1. 3-fold coordinated V_O with a neighboring Nb atom in HfO2 for Δμ(O) = −3 eV: r2SCAN (Freysoldt) thermal ionization energy of the first trapped electron 2.25 eV, effective electron correlation energy U 0.356 eV, binding energy (BE) -0.493 eV
2. defect cluster of two Ti impurities and one adjacent vacancy (CN = 4 vacant site) in ZrO2 with Δμ(O) = −2.45 eV: r2SCAN (Freysoldt) thermal ionization energy of the first trapped electron 1.39 eV, defect relaxation energy for the first captured electron 0.970 eV
3. four-coordinate vacancy next to Si in Y2O3 (Δμ(O) = −2 eV): hybrid DFT (HSE06) thermal ionization energy of the first trapped electron 2.22 eV, defect relaxation energy for the first captured electron 0.894 eV, first-electron optical trap depth 3.11 eV, effective electron correlation energy U 0.904 eV, binding energy (BE) 0.752 eV